DFT results

SnGeSi4 (Imm2), -0.75% (001) biaxial strain | PET-OMat-S (machine-learned potential) | min. optical phonon freq. at Γ (imag. as negative): 76.31 1/cm
In2O (Pn-3m) | DFT-PBEsol | min. optical phonon freq. at Γ (imag. as negative): -96.52 1/cm
Mn6Ga2CN (P4/mmm) | PET-OMat-S (machine-learned potential) | min. optical phonon freq. at Γ (imag. as negative): 112.8 1/cm
HgMgS2 (P63mc) | DFT (LDA) | min. optical phonon freq. at Γ (imag. as negative): 23.33 1/cm
InTe (Pnnm) | DFT-PBEsol | min. optical phonon freq. at Γ (imag. as negative): 14.96 1/cm
Ba2TiMnO6 (Fm-3m) | SevenNet-0 (machine-learned potential) (remark: not the ground state) | min. optical phonon freq. at Γ (imag. as negative): -170.7 1/cm
CsPd2O3 (R-3m) | MACE-MPA-0 (machine-learned potential) | min. optical phonon freq. at Γ (imag. as negative): 52.19 1/cm
Sb2Te3 (R-3m), -0.75% uniaxial deformation along [11-20] | DFT (LDA) | min. optical phonon freq. at Γ (imag. as negative): 52.55 1/cm
HfZrNb2O8 (I-4) | SevenNet-0 (machine-learned potential) | min. optical phonon freq. at Γ (imag. as negative): 33.42 1/cm
ScTaO4 (P-4m2) | DFT-PBE | min. optical phonon freq. at Γ (imag. as negative): -134.9 1/cm | one-third of the trace of the high-frequency dielectric tensor: 6.030 | orientationally averaged refractive index in the long-wavelength limit: 2.456 | Δn (ne − no): -0.293
scheelite-type CaSeO4 | DFT-PBEsol | min. optical phonon freq. at Γ (imag. as negative): 142.8 1/cm
AgSn2AsBr2 (P-6m2) | DFT-PBEsol | min. optical phonon freq. at Γ (imag. as negative): 30.50 1/cm
InLiSe (P4/mmm) | MACE-MPA-0 (machine-learned potential) | min. optical phonon freq. at Γ (imag. as negative): -41.21 1/cm
Cd4SeTe3 (Pm) | DFT-r2SCAN | min. optical phonon freq. at Γ (imag. as negative): 28.42 1/cm
Sn3SiO8 (R-3) | MACE-MPA-0 (machine-learned potential) | min. optical phonon freq. at Γ (imag. as negative): 88.63 1/cm
CaCl2-type CaBr2 (Pnnm) | DFT-PBEsol | min. optical phonon freq. at Γ (imag. as negative): 37.43 1/cm
LiAlO2 (R-3m) | DFT-PBE | min. optical phonon freq. at Γ (imag. as negative): -221.8 1/cm | one-third of the trace of the high-frequency dielectric tensor: 3.029 | orientationally averaged refractive index in the long-wavelength limit: 1.740 | Δn (ne − no): -0.087; vs observed: LiAlO2 (phase not stated): refractive index = 1.606 (at 589 nm, along c)
IrCo3GeSi3 (R3), at 5 GPa | DFT-PBE | min. optical phonon freq. at Γ (imag. as negative): 136.2 1/cm
Au5HI4 (I4/mmm) | PET-OMAD-S+D3(BJ) (machine-learned potential) | min. optical phonon freq. at Γ (imag. as negative): -633.0 1/cm
SiGe (Amm2), (100) in-plane biaxial strain of +2.4%, no out-of-plane cell relaxation | PET-MAD-S 1.6 (machine-learned potential) | min. optical phonon freq. at Γ (imag. as negative): 82.08 1/cm
MoSe2, two-dimensional crystal | RPBE | min. optical phonon freq. at Γ (imag. as negative): 153.1 1/cm
NaCsSe (P4/nmm) | PET-OMat-S (machine-learned potential) | min. optical phonon freq. at Γ (imag. as negative): -84.08 1/cm
Ta2AgAl (Pmmm) | PET-OMat-S (machine-learned potential) | min. optical phonon freq. at Γ (imag. as negative): 54.72 1/cm
VW (Cmmm) | DFT-r2SCAN | min. optical phonon freq. at Γ (imag. as negative): 221.3 1/cm
LaBi2FeO6 (R3) | PET-OMat-S (machine-learned potential) | min. optical phonon freq. at Γ (imag. as negative): 75.53 1/cm
CuSnAl (Fmmm) | DFT (LDA) | min. optical phonon freq. at Γ (imag. as negative): 81.63 1/cm
Au3Cu3In2 (Amm2) | PET-OMAD-S (machine-learned potential) | min. optical phonon freq. at Γ (imag. as negative): 43.71 1/cm
NaCu3HfSe4 (P-43m) | MACE-MPA-0 (machine-learned potential) | min. optical phonon freq. at Γ (imag. as negative): 58.65 1/cm
HfZrGeTiO8 (I-4) | SevenNet-0 (machine-learned potential) | min. optical phonon freq. at Γ (imag. as negative): 134.2 1/cm
Hf3GeO8 (P-43m) | DFT-PBEsol | min. optical phonon freq. at Γ (imag. as negative): 107.7 1/cm | one-third of the trace of the high-frequency dielectric tensor: 5.016 | orientationally averaged refractive index in the long-wavelength limit: 2.240 | Δn (ne − no): 0.000
KLaHf2Se6 (P4/mmm) | revPBE | min. optical phonon freq. at Γ (imag. as negative): -80.76 1/cm
ScIn3C3 (P-6m2) | DFT-r2SCAN | min. optical phonon freq. at Γ (imag. as negative): 56.50 1/cm